According to PBE0-D3(BJ), gaseous GaCl3(AsH3) has a dipole moment of 5.40 D, a HOMO eigenvalue of -8.75 eV, a calculated ΔE_HOMO-LUMO of 7.22 eV, a zero-point energy (ZPE) of 74.0 kJ mol⁻¹, a S⦵(298 K) of 412 J/(mol K) and an ω of the strongest IR band (harmonic) of 429 cm^-1.